r2SCAN+rVV10 gives orthorhombic Li$_3$InSiSe$_5$ (#33) a bulk modulus of 34 GPa.
r2SCAN+rVV10 gives triclinic UV$_2$O$_7$(SeO$_3$) (#2) a bulk modulus of 40 GPa.
r2SCAN gives orthorhombic BeSi$_4$O$_9$ (#37) a bulk modulus of 59 GPa.
r2SCAN predicts that tetragonal BaZr$_4$Ru$_2$Bi$_2$ (#123) has a bulk modulus of 68 GPa.
PBEsol predicts that rhombohedral Hf$_8$Ti$_8$C$_7$N$_8$ (#166) has a bulk modulus of 252 GPa.
r2SCAN predicts that cubic Mg$_6$Ta$_{10}$C$_{15}$ (#229) has a bulk modulus of 234 GPa.
r2SCAN predicts that Co3Ga2Ge (Pmma) has a bulk modulus of 178 GPa.
r2SCAN gives rhombohedral Zr$_3$N$_2$ (#167) a bulk modulus of 206 GPa.
r2SCAN gives hexagonal TiPd$_3$ (#194) a bulk modulus of 196 GPa.
r2SCAN gives tetragonal Cu$_2$NiAl (#99) a bulk modulus of 169 GPa.
r2SCAN gives Pt5Cd3 (I4/mmm) a bulk modulus of 186 GPa.
r2SCAN gives rhombohedral Ni$_4$Zn$_2$AlGe (#166) a bulk modulus of 167 GPa.
r2SCAN+rVV10 gives orthorhombic Li$_2$HgCl$_4$ (#65) a bulk modulus of 28 GPa.
r2SCAN predicts that BaPt8HgSi8 (P1) has a bulk modulus of 139 GPa.
r2SCAN gives triclinic CdSiO$_3$ (#2) a bulk modulus of 118 GPa.
r2SCAN gives rhombohedral Sc$_2$Mg$_2$Zr$_4$Nb$_2$Al$_9$ (#166) a bulk modulus of 107 GPa.
r2SCAN gives tetragonal Ti$_{11}$Si$_5$ (#97) a bulk modulus of 145 GPa.
r2SCAN+rVV10 gives InMoO2 (P21/m) a bulk modulus of 119 GPa.
r2SCAN predicts that monoclinic Ag$_2$BiO$_4$ (#15) has a bulk modulus of 134 GPa.
r2SCAN predicts that trigonal KNb$_{12}$C$_6$O$_6$ (#162) has a bulk modulus of 104 GPa.
r2SCAN gives PoO2 (Pbca) a bulk modulus of 70 GPa.
r2SCAN predicts that triclinic MnTi$_3$O$_7$ (#2) has a bulk modulus of 179 GPa.
r2SCAN gives ScCo3C (Pm-3m) a bulk modulus of 176 GPa.
r2SCAN predicts that monoclinic Cu$_6$Au$_3$Si (#12) has a bulk modulus of 159 GPa.